Simulation summary

monoclinic MgYCuAsP (Cm)
functional: MACE-MPA-0 (machine-learned potential)
ΔEf: -0.86 eV atom⁻¹